Computed values

| formula | symmetry | theory | remark | magnetic moment per atom [μ_B/atom] |
|---|---|---|---|---|
| Ti3BN | Cmcm, orthorhombic | GGA-PBEsol | - | 0.00 |
| Cs2RbMg2Cl7 | I4/mmm, tetragonal | r²SCAN+rVV10 | - | 0.00 |
| ordered NiGe0.5Si1.5 | P4/nmm, tetragonal | r²SCAN | - | 0.00 |
| PmTa26C27 | P-3m1, trigonal | r²SCAN | 4f moments left out | 0.00 |
| Mo7TcGe8Si8 | I4mm, tetragonal | r²SCAN | - | 0.00 |
| SrLa2Ge2Si | Cmcm, orthorhombic | r²SCAN | - | 0.00 |
| Ti5O(AsO4)6 | R-3 | HSE | - | 0.00 |
| TaZnGaAl | Pmmm, orthorhombic | r²SCAN | - | 0.00 |
| paracelsian-type SrGa2Si2O8 | - | r²SCAN | - | 0.00 |
| Ti12Rh8Au5 | I4/mmm | r²SCAN | the magnetic order is undecided | 0.29 |
| La3Bi5O12 | P21, monoclinic | r²SCAN+U | - | 0.00 |
| CaMgAsI | P3m1, trigonal | r²SCAN+rVV10 | - | 0.00 |
| MgB36N36 | P-3m1, trigonal | r²SCAN+rVV10 | - | 0.00 |
| SrN2 | I4/mmm | r²SCAN+rVV10 | - | 0.00 |
| Cd2RuCl6 | C2/m, monoclinic | r²SCAN | - | 0.00 |
| PtTi16V7O40 | P-1 | r²SCAN+U | the magnetic order is undecided | 0.05 |
| Ca2LaMoO5N | P21 | r²SCAN | - | 0.00 |
| Li3Al3Sb4 | P-42m, tetragonal | r²SCAN+rVV10 | - | 0.00 |
| Mn4FeCo3 | Immm | r²SCAN | - | 0.00 |
| La7Mn5Os4O24 | P1, triclinic | r²SCAN | - | 0.40 |
| Zr5RuN3 | P4/mmm, tetragonal | r²SCAN | - | 0.00 |
| Li4ZnTeO6 | Fdd2, orthorhombic | HSE | - | 0.00 |
| AgAu2In3O6 | C2/m | r²SCAN+rVV10 | - | 0.00 |
| Bi2HgO4 | P21/c, monoclinic | r²SCAN+rVV10 | - | 0.00 |
| NaB3CN2 | Cmcm, orthorhombic | HSE | - | 0.00 |
| Ge17Se2 | P-4m2 | r²SCAN+rVV10 | - | 0.00 |
| Ba4MgZnTe2O12 | R-3m | r²SCAN+rVV10 | - | 0.00 |
| La3Ga3Mo2O12 | Ia-3d, cubic | HSE | - | 0.00 |
| La32O31Se8S16F | Pmm2, orthorhombic | r²SCAN | - | 0.00 |
| HfW4C5 | P63/mmc, hexagonal | r²SCAN | - | 0.00 |
| Dy15Mg2I15Cl32 | P1, triclinic | optB86b-vdW | 4f moments left out | 0.00 |
| RbY2ZrO2N2 | R-3m | r²SCAN+rVV10 | - | 0.00 |